Calculations on interstitial O at the Σ5 (210)[001] symmetric tilt grain boundary in CsCl-type RuAl (one solute atom per 1.19 nm²) with RPBE (remark: not checked against measurements) yield a segregation energy at the most stable site, relative to an interstitial site in bulk RuAl (negative = favourable) of -0.88 eV.